r²SCAN+rVV10 with HSE06 band edges gives the VNi3(101) (I4/mmm)/PdSe2(001) (Pbca) interface (remark: this method failed a lab check: a barrier's change between two metals on one substrate) an n-SBH of 0.23 eV.
r²SCAN gives GdPtAl (space group Pnma) a platinum electric field gradient (V_zz) of 32.3 ×10²¹ V/m² and a platinum electric field gradient (EFG) asymmetry parameter of 0.36.
r²SCAN predicts that the 193Ir Mössbauer effect in Cu2IrMg3 (space group P-3m1) has a ΔE_Q(Ir) of -0.44 mm/s, an iridium electric field gradient (V_zz) of -2.87 ×10²¹ V/m² and an iridium electric field gradient (EFG) asymmetry parameter of 0.00.
r²SCAN+SOC predicts that Al2Co3Fe (space group P4/mmm) has an orbital moment of Fe for c-axis magnetisation of 0.049 Bohr magnetons and an orbital moment of Fe for a-axis magnetisation of 0.045 Bohr magnetons.
r²SCAN predicts that ZnPt3Sr2 (space group P6_3/mmc) has a platinum electric field gradient (V_zz) of -29.4 ×10²¹ V/m² and a platinum electric field gradient (EFG) asymmetry parameter of 0.61.
r²SCAN+SOC predicts that half-Heusler SnCoTa (remark: The undoped crystal's own electrons and holes change the coefficient by 10 μV/K or more up to 10¹⁸ per cm³ at 900 K, and the second set's often at heavier doping and lower temperature too. Those values hang on the gap, and on giving electrons and holes the same relaxation time. HSE06 gives these bands a gap of 1.44 eV) has an undoped Seebeck coefficient at 600 K of -44 μV/K.
r²SCAN+rVV10 gives ThAuNaSe3 (space group Cmcm) a gold electric field gradient (V_zz) of -9.31 ×10²¹ V/m² and a gold electric field gradient (EFG) asymmetry parameter of 0.63.
r²SCAN with HSE06 band edges predicts that the hydrogen vacancy (V_H) in laurionite-type PbOHI (reservoirs: phases into which the host would decompose) (remark: further charges may be stable) has a formation energy (charge +1, Fermi level at VBM) of 1.08 eV.
r²SCAN+SOC predicts that Ti5Fe4Ir (space group P4/mmm) has an orbital moment of Ir for c-axis magnetisation of 0.014 Bohr magnetons and an orbital moment of Ir for a-axis magnetisation of 0.027 Bohr magnetons.
r²SCAN predicts that Ta2RuPt6 (space group C2/m) has a tantalum electric field gradient (V_zz) of 4.75 ×10²¹ V/m².
HSE06+SOC predicts that electrons in Ge3Te2Se (space group P-3m1) has a peak τ-scaled power factor σS²/τ at 300 K of 99 ×10¹⁰ W/(m K² s).
HSE06 gives magnesium at the sodium position (Mg_Na) in PtNa2Se2 (space group Cmc2_1) (Wyckoff position 4a (0, 0.06, 0)) a (+1/−1) level relative to the valence band maximum of 1.66 eV and a (+1/−1) level's depth below the conduction band minimum of 0.17 eV.
r²SCAN+SOC gives PdFeNb6 (space group I4/mmm) a magnetic anisotropy constant K of -0.097 MJ/m³ and an E_MAE of -0.082 meV per magnetic atom.
r²SCAN predicts that La3AgC (space group C2/m) has an atomic volume of 27.7 Å^3/atom.
r²SCAN with HSE06 band edges predicts that N on O's site in BaTiO3 (space group Amm2) (site 4e at 0.5 0.24 0.27, in the growth that favours it most) (remark: By its imaginary polar vibration the perfect crystal would distort at 0 K, and these numbers are for the undistorted form) has a formation energy (charge +3, Fermi level at VBM) of -2.63 eV and a formation energy (charge +2, Fermi level at VBM) of -1.11 eV.
r²SCAN predicts that OsBaTeO6 (space group P312) has an osmium electric field gradient (V_zz) of -22.7 ×10²¹ V/m² and an osmium electric field gradient (EFG) asymmetry parameter of 0.00.